Simulation summary

[r2SCAN meta-GGA] monoclinic Zn6Au3Rh [No. 11]: calculated band gap with spin-orbit coupling = 0.00 eV
[r2SCAN meta-GGA] orthorhombic TaRh2Si [No. 63]: calculated band gap with spin-orbit coupling = 0.00 eV
[r2SCAN meta-GGA] rhombohedral Sn2Rh3Ti2 [No. 160]: calculated band gap with spin-orbit coupling = 0.00 eV
[HSE06 hybrid DFT] tetragonal Hg4CaF12 [No. 139]: calculated band gap with spin-orbit coupling = 0.00 eV
[HSE06 hybrid DFT] GaAlSn [F-43m]: calculated band gap with spin-orbit coupling = 0.00 eV
[r2SCAN meta-GGA] orthorhombic IrRhRuNb [No. 47]: calculated band gap with spin-orbit coupling = 0.00 eV
[r2SCAN meta-GGA] monoclinic HgAc2IO8 [No. 12]: calculated band gap with spin-orbit coupling = 0.00 eV
[r2SCAN meta-GGA] Y7C2Sb3 [Cmmm]: calculated band gap with spin-orbit coupling = 0.00 eV
[r2SCAN meta-GGA] orthorhombic IrEu3O7 [No. 63]: calculated band gap with spin-orbit coupling = 0.00 eV
[r2SCAN meta-GGA] monoclinic GaInIrCa [No. 12]: calculated band gap with spin-orbit coupling = 0.00 eV
[r2SCAN meta-GGA] orthorhombic Sn3In2Sr3 [No. 63]: calculated band gap with spin-orbit coupling = 0.00 eV
[HSE06 hybrid DFT] rhombohedral BiY5P4 [No. 166]: calculated band gap with spin-orbit coupling = 0.00 eV